Relaxed structures from a DFT study of a Si vacancy near the interface of Si3N4 on Si(001)

They can include metastable forms and reference structures, such as a clean host or a free molecule. Learned potentials proposed many of the starting structures, and made any amorphous part.

A periodic cell (H18N72Si162, charge +1, net moment 1 μB), relaxed in r2SCAN:
252
Lattice="11.5491 0 0 0 11.5491 0 0.5542 0.4135 28.1478" pbc="T T T"
H 7.182 2.578 0.016
Si 6.554 8.958 0.042
N 6.85 3.549 0.073
N 11.404 5.035 0.1
N 6.552 10.648 0.137
H 0.094 6.008 0.255
N 4.021 3.943 0.473
N 4.145 0.227 0.577
Si 9.706 0.47 0.795
Si 9.921 4.572 0.984
Si 9.709 8.482 0.973
Si 2.464 3.47 1.148
Si 5.612 3.817 1.241
Si 2.537 11.53 1.239
Si 2.795 7.742 1.334
Si 5.631 11.421 1.419
Si 5.19 7.854 1.548
Si 9.95 2.382 2.22
Si 2.108 5.687 2.36
Si 9.757 6.41 2.385
Si 5.839 5.841 2.543
Si 9.612 10.222 2.486
Si 5.961 1.924 2.598
Si 2.139 9.652 2.584
Si 2.245 1.816 2.71
Si 5.686 9.686 2.945
Si 8.013 2.179 3.723
Si 0.173 6.092 3.717
Si 0.183 2.172 3.792
Si 7.85 6.065 3.769
Si 0.075 9.911 3.775
Si 3.914 5.836 3.94
Si 7.802 9.864 3.954
Si 4.106 1.947 4.079
Si 3.805 9.764 4.235
Si 0.17 4.138 5.108
Si 7.914 4.094 5.114
Si 0.14 0.25 5.201
Si 7.857 0.284 5.224
Si 7.802 7.899 5.239
Si 0.139 7.967 5.17
Si 4.038 3.959 5.302
Si 3.849 7.782 5.422
Si 3.958 0.127 5.532
Si 2.058 4.099 6.546
Si 9.817 4.067 6.509
Si 9.768 7.871 6.543
Si 9.781 0.2 6.595
Si 6.011 4.044 6.56
Si 5.885 7.86 6.613
Si 5.983 0.197 6.695
Si 1.956 0.256 6.734
Si 1.886 8.016 6.777
Si 9.815 2.162 7.914
Si 9.777 5.956 7.923
Si 9.715 9.781 7.89
Si 2.057 2.233 7.968
Si 5.979 2.161 7.98
Si 5.954 5.941 7.958
Si 2.063 5.99 7.956
Si 5.914 9.767 7.981
Si 1.828 9.983 8.258
Si 7.917 2.146 9.309
Si 11.715 2.12 9.319
Si 4.018 2.168 9.297
Si 7.873 5.94 9.313
Si 11.702 5.903 9.282
Si 4.007 5.97 9.295
Si 7.854 9.737 9.333
Si 3.949 9.812 9.335
Si 0.367 11.543 10.369
Si 4.089 0.205 10.613
Si 7.943 0.17 10.584
Si 4.014 4.077 10.681
Si 7.885 4.054 10.711
Si 7.862 7.81 10.726
Si 4.026 7.859 10.697
Si 11.732 4.031 10.768
Si 11.749 7.511 10.937
Si 9.95 11.559 11.795
Si 6.019 0.22 11.929
Si 2.144 11.722 11.912
Si 5.928 4.078 12.046
Si 9.805 4.034 12.084
Si 2.135 4.064 12.102
Si 5.925 7.824 12.106
Si 9.766 7.755 12.122
Si 2.174 7.806 12.162
Si 9.891 1.961 13.17
Si 2.17 2.069 13.334
Si 5.925 2.116 13.312
Si 9.841 9.749 13.327
Si 2.094 9.854 13.331
Si 6.003 9.865 13.276
Si 2.165 5.886 13.636
Si 5.895 5.902 13.561
Si 9.819 5.86 13.608
Si 7.925 1.972 14.475
Si 11.757 1.997 14.572
Si 4.072 10.008 14.571
Si 7.898 9.726 14.658
Si 11.732 9.761 14.711
Si 4.056 2.169 14.778
Si 7.819 5.822 14.925
Si 11.778 5.906 15
Si 4.058 5.906 15.138
Si 7.879 11.702 15.909
Si 7.912 3.696 16.042
Si 4.14 8.209 15.976
Si 11.662 11.71 16.015
Si 4.033 0.265 16.126
Si 11.739 3.761 16.086
Si 7.801 7.853 16.137
Si 11.857 7.966 16.25
Si 4.021 3.779 16.569
H 9.629 9.775 17.121
Si 9.704 0.66 17.282
Si 9.823 3.132 17.28
Si 9.759 8.289 17.313
Si 2.378 8.672 17.4
Si 6.055 11.684 17.38
Si 2.009 11.775 17.401
Si 5.932 8.515 17.461
Si 6.205 3.187 17.63
Si 1.83 3.291 17.732
N 6.105 10.117 18.169
N 2.121 10.236 18.258
N 6.31 1.529 18.446
N 1.641 1.627 18.479
N 2.79 7.425 18.545
N 5.677 7.363 18.735
H 6.406 6.657 18.809
N 9.828 3.984 18.862
N 6.677 4.316 18.921
N 1.358 4.511 18.931
H 11.606 7.169 18.894
H 6.827 10.082 18.901
N 4.039 5.089 19.424
Si 4.199 6.824 19.407
N 11.142 9.879 19.443
Si 9.939 11.144 19.407
Si 1.373 7.322 19.54
Si 9.832 8.704 19.621
Si 8.25 4.055 19.663
Si 11.352 4.24 19.755
Si 1.256 10.139 19.796
Si 0.795 1.358 20.052
N 8.757 10.069 20.122
N 10.68 0.864 20.223
Si 6.437 1.672 20.214
Si 5.392 4.288 20.171
Si 2.493 4.881 20.258
H 10.059 1.644 20.407
N 1.651 8.721 20.548
N 7.843 2.61 20.607
N 5.122 2.692 20.682
N 0.521 2.918 20.656
N 1.765 6.319 20.814
N 1.603 11.526 20.807
H 4.012 10.244 20.875
N 9.305 7.753 20.988
N 8.411 5.04 21.075
H 6.131 8.648 21.054
N 4.175 7.163 21.182
N 10.967 5.061 21.263
N 6.007 0.554 21.504
Si 2.596 7.715 21.533
N 5.802 5.089 21.65
H 6.539 5.781 21.592
Si 8.357 9.21 21.604
Si 9.61 6.143 21.682
N 6.632 9.212 21.739
N 3.112 4.362 21.807
N 4 10.389 21.887
Si 11.26 3.48 22.042
Si 8.31 3.584 21.99
Si 4.897 1.791 22.148
Si 4.307 5.69 22.207
Si 2.665 11.468 22.232
Si 5.711 10.566 22.294
N 3.182 1.571 22.356
N 9.794 2.772 22.38
H 11.599 8.771 22.501
Si 2.515 3.101 22.833
H 11.029 11.567 22.803
N 11.312 7.968 23.05
N 2.42 8.076 23.117
N 0.83 3.037 23.216
N 8.972 9.536 23.234
N 9.297 6.408 23.419
N 7.998 3.806 23.702
N 5.447 2.032 23.811
Si 9.823 8.079 23.834
N 2.105 10.838 23.809
N 10.897 11.522 23.814
N 8.226 0.941 23.858
Si 9.11 2.411 23.902
N 4.232 5.938 23.911
Si 1.111 7.426 23.933
N 6.058 10.819 24.005
N 1.366 5.783 24.081
H 4.444 7.923 24.241
Si 9.233 11.079 24.181
Si 2.674 9.245 24.32
Si 6.592 0.879 24.442
N 3.088 3.524 24.373
H 0.602 5.268 24.51
Si 8.393 5.322 24.481
Si 2.832 5.199 24.738
N 4.306 8.819 24.698
Si 11.985 2.747 24.84
Si 0.805 11.541 24.774
N 7.048 6.302 24.891
Si 5.501 5.637 25.021
N 10.278 2.511 25.076
Si 4.472 2.793 25.067
N 1.407 8.43 25.329
Si 5.559 9.77 25.29
N 1.293 1.489 25.535
N 10.098 8.395 25.56
N 5.244 4.135 25.796
N 11.941 4.091 25.9
N 8.813 10.84 25.862
N 9.1 4.876 26.024
N 11.895 10.713 26.148
N 6.574 1.006 26.189
N 3.924 1.734 26.316
Si 10.302 3.722 26.256
N 6.982 8.843 26.291
Si 11.666 9.036 26.264
Si 6.768 7.076 26.448
Si 8.821 9.227 26.358
N 2.813 5.336 26.481
N 4.749 10.578 26.527
N 5.193 6.516 26.573
Si 2.304 1.723 26.939
Si 5.033 0.634 27.001
H 4.026 10.04 26.987
Si 7.999 11.944 27.034
Si 4.439 5.061 27.07
Si 1.412 4.582 27.155
H 10.27 3.268 27.645
Si 8.574 5.089 27.693
N 7.782 6.589 27.704
Si 11.994 11.081 27.824
N 9.026 1.342 27.903
N 2.049 3.189 27.941
N 11.598 9.254 28.035
N 2.03 11.893 28
H 8.381 7.32 28.08
H 2.959 8.338 28.054
N 8.837 9.008 28.07

A periodic cell (H18N72Si162, charge +1, net moment 1 μB), relaxed in r2SCAN:
252
Lattice="11.5491 0 0 0 11.5491 0 0.5542 0.4135 28.1478" pbc="T T T"
H 7.188 2.588 0.019
Si 6.559 8.966 0.037
N 6.859 3.56 0.078
N 11.411 5.045 0.102
N 6.559 10.655 0.137
H 0.099 6.019 0.249
N 4.031 3.954 0.475
N 4.152 0.237 0.578
Si 9.711 0.48 0.791
Si 9.926 4.584 0.982
Si 9.713 8.491 0.97
Si 2.472 3.479 1.149
Si 5.621 3.829 1.245
Si 2.543 11.538 1.239
Si 2.803 7.749 1.334
Si 5.638 11.429 1.417
Si 5.197 7.863 1.546
Si 9.959 2.394 2.214
Si 2.118 5.696 2.362
Si 9.766 6.423 2.385
Si 9.621 10.232 2.482
Si 5.968 1.931 2.6
Si 5.846 5.859 2.555
Si 2.151 9.661 2.584
Si 2.255 1.826 2.709
Si 5.692 9.694 2.945
Si 8.024 2.198 3.72
Si 0.181 6.099 3.717
Si 0.191 2.188 3.787
Si 7.868 6.074 3.778
Si 0.084 9.919 3.769
Si 3.92 5.849 3.948
Si 7.812 9.871 3.947
Si 4.115 1.96 4.08
Si 3.816 9.771 4.239
Si 0.177 4.149 5.112
Si 7.918 4.104 5.123
Si 0.161 0.264 5.186
Si 7.842 0.291 5.214
Si 0.162 7.98 5.164
Si 4.038 3.971 5.306
Si 7.805 7.924 5.252
Si 3.849 7.795 5.43
Si 3.961 0.142 5.524
Si 9.823 4.08 6.513
Si 9.798 0.245 6.574
Si 2.06 4.116 6.555
Si 6.011 4.055 6.564
Si 9.806 7.842 6.552
Si 5.889 7.861 6.623
Si 5.982 0.211 6.698
Si 1.966 0.269 6.733
Si 1.893 8.021 6.793
Si 9.551 9.806 7.778
Si 9.815 2.182 7.926
Si 2.051 2.246 7.968
Si 5.974 2.173 7.986
Si 5.951 5.945 7.97
Si 9.798 5.948 7.956
Si 2.04 5.999 7.976
Si 5.898 9.779 7.972
Si 1.808 10.009 8.252
Si 11.716 2.104 9.328
Si 4.01 2.175 9.297
Si 7.912 2.154 9.312
Si 7.872 5.941 9.318
Si 11.708 5.892 9.34
Si 3.997 5.974 9.299
Si 3.939 9.809 9.349
Si 7.838 9.737 9.375
Si 0.343 11.516 10.328
Si 4.072 0.211 10.613
Si 7.934 0.187 10.597
Si 11.724 4.014 10.749
Si 4.004 4.08 10.687
Si 7.885 4.057 10.722
Si 4.006 7.856 10.712
Si 11.736 7.677 10.835
Si 7.871 7.795 10.751
Si 9.945 11.542 11.799
Si 6.002 0.217 11.935
Si 2.122 11.701 11.901
Si 5.921 4.077 12.047
Si 9.809 4.024 12.088
Si 2.119 4.057 12.098
Si 9.795 7.732 12.125
Si 5.917 7.821 12.108
Si 2.134 7.793 12.15
Si 9.883 1.955 13.168
Si 2.15 2.059 13.318
Si 5.915 2.115 13.314
Si 9.829 9.728 13.323
Si 2.086 9.835 13.321
Si 5.995 9.86 13.28
Si 2.153 5.893 13.623
Si 5.888 5.899 13.566
Si 9.805 5.861 13.606
Si 7.917 1.96 14.475
Si 11.747 1.988 14.574
Si 4.06 10.005 14.569
Si 7.892 9.72 14.661
Si 11.723 9.756 14.707
Si 4.04 2.158 14.771
Si 7.817 5.809 14.927
Si 11.77 5.899 14.993
Si 4.04 5.898 15.129
Si 7.871 11.695 15.912
Si 7.901 3.687 16.044
Si 4.13 8.202 15.97
Si 11.654 11.702 16.015
Si 4.025 0.26 16.125
Si 11.731 3.759 16.083
Si 7.794 7.843 16.135
Si 11.849 7.959 16.245
Si 4.01 3.773 16.563
H 9.621 9.771 17.124
Si 9.698 0.657 17.282
Si 9.817 3.128 17.278
Si 9.753 8.285 17.311
Si 2.37 8.668 17.396
Si 6.047 11.679 17.382
Si 2 11.772 17.4
Si 5.924 8.509 17.456
Si 6.198 3.18 17.628
Si 1.822 3.289 17.728
N 6.095 10.111 18.168
N 2.116 10.233 18.258
N 6.303 1.523 18.45
N 1.635 1.625 18.478
N 2.783 7.424 18.546
N 5.672 7.359 18.732
H 6.395 6.646 18.795
N 9.823 3.981 18.861
N 6.671 4.312 18.919
N 1.353 4.511 18.93
H 11.598 7.17 18.899
H 6.817 10.074 18.899
N 4.034 5.088 19.424
Si 4.194 6.822 19.404
N 11.138 9.88 19.444
Si 9.935 11.145 19.406
Si 1.367 7.322 19.542
Si 9.827 8.705 19.618
Si 8.245 4.053 19.661
Si 11.347 4.239 19.753
Si 1.252 10.138 19.795
Si 0.791 1.358 20.051
N 8.752 10.07 20.122
N 10.677 0.863 20.226
Si 6.434 1.671 20.214
Si 5.388 4.287 20.169
Si 2.488 4.88 20.257
H 10.055 1.645 20.406
N 7.839 2.611 20.609
N 1.645 8.721 20.551
N 5.118 2.692 20.683
N 0.519 2.917 20.656
N 1.762 6.319 20.815
N 1.601 11.526 20.807
H 4.01 10.237 20.878
N 9.303 7.755 20.989
N 8.407 5.041 21.073
H 6.13 8.648 21.057
N 4.172 7.163 21.18
N 10.964 5.061 21.261
N 6.005 0.556 21.507
Si 2.593 7.714 21.532
N 5.8 5.089 21.648
H 6.536 5.781 21.586
Si 8.356 9.212 21.602
Si 9.607 6.144 21.678
N 6.63 9.213 21.742
N 3.11 4.364 21.807
N 3.998 10.391 21.889
Si 11.259 3.483 22.041
Si 8.308 3.586 21.988
Si 4.895 1.794 22.148
Si 4.306 5.692 22.204
Si 2.664 11.47 22.23
Si 5.71 10.568 22.294
N 3.18 1.572 22.359
N 9.793 2.775 22.381
H 11.601 8.769 22.491
Si 2.514 3.103 22.834
H 11.031 11.573 22.803
N 11.315 7.973 23.051
N 2.422 8.078 23.117
N 0.829 3.042 23.218
N 8.973 9.54 23.234
N 9.298 6.413 23.417
N 7.998 3.811 23.703
N 5.447 2.037 23.811
Si 9.824 8.084 23.83
N 2.105 10.842 23.809
N 10.898 11.529 23.813
N 8.228 0.946 23.859
Si 9.111 2.416 23.903
N 4.233 5.941 23.91
Si 1.112 7.43 23.933
N 6.058 10.824 24.006
N 1.367 5.788 24.084
H 4.447 7.929 24.241
Si 9.235 11.084 24.179
Si 2.675 9.249 24.317
Si 6.593 0.884 24.441
N 3.089 3.529 24.374
H 0.602 5.272 24.509
Si 8.394 5.328 24.478
Si 2.834 5.203 24.738
N 4.307 8.825 24.701
Si 11.985 2.751 24.841
Si 0.807 11.546 24.773
N 7.05 6.308 24.89
Si 5.503 5.642 25.019
N 10.278 2.517 25.078
Si 4.474 2.799 25.066
N 1.41 8.434 25.329
Si 5.559 9.777 25.29
N 1.295 1.494 25.537
N 10.101 8.4 25.559
N 5.247 4.14 25.796
N 11.943 4.095 25.904
N 8.818 10.846 25.862
N 9.102 4.885 26.023
N 11.898 10.719 26.147
N 6.577 1.012 26.189
N 3.927 1.74 26.317
Si 10.304 3.729 26.255
N 6.985 8.849 26.291
Si 11.669 9.041 26.261
Si 6.77 7.083 26.446
Si 8.826 9.233 26.356
N 2.817 5.342 26.482
N 4.754 10.583 26.532
N 5.196 6.524 26.572
Si 2.308 1.73 26.939
Si 8.002 0.401 27.032
Si 5.037 0.641 27
H 4.027 10.048 26.987
Si 4.444 5.067 27.069
Si 1.417 4.589 27.155
H 10.269 3.28 27.646
Si 8.579 5.1 27.691
N 7.783 6.598 27.704
Si 12 11.087 27.822
N 9.029 1.35 27.902
N 2.055 3.197 27.944
N 11.604 9.261 28.034
N 2.035 11.899 28.001
H 8.383 7.329 28.077
H 2.966 8.345 28.054
N 8.842 9.015 28.069

A periodic cell (H18N72Si162, charge +2), relaxed in r2SCAN:
252
Lattice="11.5491 0 0 0 11.5491 0 0.5542 0.4135 28.1478" pbc="T T T"
H 7.198 2.572 0
Si 6.561 8.957 0.028
N 6.866 3.542 0.065
N 11.416 5.033 0.107
N 6.566 10.646 0.134
H 0.09 6.013 0.236
N 4.037 3.939 0.473
N 4.157 0.231 0.577
Si 9.716 0.472 0.783
Si 9.926 4.572 0.972
Si 9.715 8.483 0.962
Si 2.478 3.463 1.141
Si 5.631 3.811 1.23
Si 2.549 11.527 1.231
Si 2.808 7.734 1.321
Si 5.644 11.419 1.41
Si 5.203 7.851 1.538
Si 9.963 2.382 2.208
Si 2.123 5.678 2.345
Si 9.768 6.41 2.375
Si 5.862 5.839 2.532
Si 9.622 10.223 2.476
Si 5.98 1.916 2.594
Si 2.154 9.645 2.571
Si 2.259 1.812 2.705
Si 5.698 9.684 2.936
Si 8.033 2.185 3.717
Si 0.183 6.074 3.695
Si 0.195 2.172 3.778
Si 7.875 6.064 3.77
Si 0.087 9.902 3.754
Si 3.939 5.808 3.914
Si 7.815 9.864 3.944
Si 4.123 1.942 4.07
Si 3.818 9.754 4.224
Si 0.179 4.131 5.103
Si 7.921 4.095 5.114
Si 0.167 7.952 5.133
Si 0.156 0.244 5.173
Si 7.852 0.281 5.215
Si 7.827 7.914 5.244
Si 4.045 3.947 5.299
Si 3.908 7.75 5.369
Si 3.969 0.118 5.519
Si 2.062 4.066 6.544
Si 9.824 4.077 6.501
Si 9.824 7.856 6.545
Si 9.805 0.239 6.578
Si 6.016 4.044 6.557
Si 5.913 7.852 6.614
Si 1.957 0.239 6.717
Si 5.987 0.204 6.695
Si 1.947 7.933 6.693
Si 9.63 9.809 7.819
Si 9.8 2.185 7.917
Si 2.074 5.957 7.948
Si 9.786 5.953 7.934
Si 2.048 2.204 7.975
Si 5.97 2.167 7.982
Si 5.961 5.936 7.96
Si 5.938 9.771 7.966
Si 1.953 9.867 8.088
Si 4.007 2.167 9.297
Si 7.903 2.16 9.314
Si 11.693 2.15 9.32
Si 7.876 5.946 9.315
Si 11.714 5.925 9.284
Si 4.011 5.963 9.292
Si 3.97 9.792 9.338
Si 7.87 9.748 9.374
Si 0.226 11.673 10.516
Si 4.042 0.202 10.603
Si 7.897 0.199 10.604
Si 4.007 4.075 10.683
Si 7.877 4.065 10.718
Si 4.025 7.847 10.7
Si 7.864 7.805 10.74
Si 11.725 4.061 10.773
Si 11.749 7.579 10.903
Si 5.966 0.223 11.934
Si 9.85 11.601 11.888
Si 2.111 11.714 11.924
Si 5.918 4.086 12.049
Si 2.127 4.069 12.102
Si 9.796 4.055 12.089
Si 5.92 7.828 12.112
Si 9.776 7.774 12.123
Si 2.166 7.815 12.158
Si 9.852 2.011 13.22
Si 2.147 2.077 13.337
Si 5.897 2.124 13.314
Si 2.074 9.851 13.34
Si 5.985 9.869 13.28
Si 9.815 9.752 13.358
Si 2.152 5.896 13.633
Si 5.885 5.908 13.566
Si 9.812 5.881 13.613
Si 7.882 1.99 14.501
Si 11.742 2.002 14.586
Si 4.056 10.015 14.576
Si 7.872 9.728 14.676
Si 11.716 9.765 14.726
Si 4.036 2.178 14.784
Si 7.809 5.834 14.929
Si 11.771 5.913 15.003
Si 4.045 5.916 15.139
Si 7.866 11.709 15.918
Si 4.127 8.216 15.979
Si 11.648 11.716 16.026
Si 4.021 0.272 16.128
Si 7.895 3.716 16.056
Si 11.732 3.771 16.092
Si 7.785 7.858 16.148
Si 11.846 7.969 16.259
Si 4.007 3.793 16.573
H 9.62 9.78 17.116
Si 9.691 0.668 17.29
Si 9.812 3.141 17.284
Si 9.748 8.295 17.319
Si 2.369 8.677 17.406
Si 6.042 11.692 17.387
Si 2 11.782 17.407
Si 5.918 8.523 17.468
Si 6.194 3.199 17.639
Si 1.821 3.299 17.738
N 6.09 10.126 18.173
N 2.112 10.242 18.259
N 6.297 1.54 18.446
N 1.635 1.634 18.479
N 2.779 7.427 18.546
N 5.665 7.368 18.736
H 6.4 6.671 18.819
N 9.821 3.991 18.862
N 6.668 4.324 18.927
N 1.351 4.519 18.932
H 11.596 7.173 18.898
H 6.803 10.09 18.913
N 4.032 5.091 19.424
Si 4.189 6.826 19.409
N 11.136 9.886 19.441
Si 9.932 11.15 19.414
Si 1.364 7.325 19.545
Si 9.825 8.711 19.625
Si 8.243 4.061 19.667
Si 11.346 4.245 19.757
Si 1.249 10.144 19.8
Si 0.791 1.364 20.057
N 8.751 10.075 20.127
N 10.676 0.872 20.222
Si 6.434 1.678 20.218
Si 5.385 4.294 20.178
Si 2.487 4.885 20.263
H 10.055 1.651 20.414
N 1.643 8.725 20.549
N 7.841 2.614 20.607
N 5.118 2.697 20.686
N 0.52 2.924 20.657
N 1.76 6.323 20.817
N 1.599 11.531 20.808
H 4.011 10.246 20.874
N 9.301 7.757 20.988
N 8.407 5.044 21.078
H 6.124 8.639 21.066
N 4.17 7.167 21.181
N 10.964 5.065 21.264
N 6.005 0.557 21.503
Si 2.592 7.72 21.533
H 6.536 5.787 21.594
Si 8.352 9.211 21.607
N 5.798 5.096 21.654
Si 9.607 6.146 21.682
N 6.627 9.213 21.742
N 3.11 4.367 21.81
N 3.997 10.392 21.886
Si 11.259 3.485 22.044
Si 8.309 3.586 21.991
Si 4.895 1.793 22.149
Si 4.303 5.697 22.21
Si 2.664 11.471 22.232
Si 5.709 10.568 22.293
N 3.18 1.574 22.358
N 9.794 2.774 22.38
H 11.602 8.773 22.499
Si 2.515 3.104 22.835
H 11.032 11.57 22.801
N 11.315 7.971 23.048
N 2.422 8.077 23.117
N 0.83 3.041 23.217
N 8.972 9.538 23.235
N 9.299 6.412 23.418
N 7.999 3.808 23.704
N 5.449 2.034 23.811
Si 9.826 8.081 23.83
N 2.107 10.839 23.809
N 10.899 11.525 23.811
N 8.229 0.943 23.857
Si 9.112 2.413 23.902
N 4.232 5.942 23.914
Si 1.112 7.428 23.932
N 6.058 10.823 24.004
N 1.367 5.785 24.085
H 4.445 7.924 24.244
Si 9.236 11.081 24.177
Si 2.676 9.247 24.318
Si 6.594 0.882 24.439
N 3.089 3.527 24.375
H 0.602 5.27 24.508
Si 8.395 5.325 24.477
Si 2.834 5.201 24.741
N 4.307 8.822 24.7
Si 11.988 2.746 24.84
Si 0.807 11.541 24.771
N 7.05 6.304 24.89
Si 5.504 5.639 25.019
N 10.28 2.513 25.076
Si 4.476 2.796 25.064
N 1.412 8.43 25.329
Si 5.561 9.773 25.287
N 1.296 1.488 25.536
N 10.104 8.395 25.558
N 5.249 4.136 25.795
N 11.947 4.088 25.904
N 8.82 10.842 25.86
N 9.108 4.883 26.019
N 11.897 10.714 26.146
N 6.581 1.008 26.188
N 3.93 1.734 26.315
Si 10.307 3.726 26.251
N 6.989 8.843 26.291
Si 11.67 9.035 26.259
Si 6.773 7.076 26.446
Si 8.828 9.228 26.352
N 2.82 5.336 26.485
N 4.761 10.577 26.534
N 5.198 6.518 26.575
Si 2.31 1.722 26.934
Si 5.04 0.637 26.996
H 4.025 10.045 26.98
Si 8.006 11.944 27.026
Si 4.447 5.06 27.067
Si 1.42 4.581 27.155
H 10.269 3.276 27.644
Si 8.581 5.091 27.684
N 7.784 6.588 27.706
Si 12.004 11.078 27.818
N 9.03 1.343 27.901
N 2.058 3.187 27.943
H 2.971 8.328 28.042
N 11.608 9.254 28.033
N 2.038 11.891 27.998
H 8.389 7.318 28.073
N 8.845 9.006 28.066
